DFT results

1. CH$_{3}$CH$_{2}$CH$_{2}$CH$_{3}$/Rh(111) adsorption system: rev-vdW-DF2 adsorption-induced change in zero-point energy -0.05 eV, net charge of the adsorbed species by Bader analysis 0.01 e, work function change upon adsorption at one adsorbate per 1.01 nm² -0.60 eV, highest adsorbate normal-mode frequency (harmonic approximation) 3007 cm⁻¹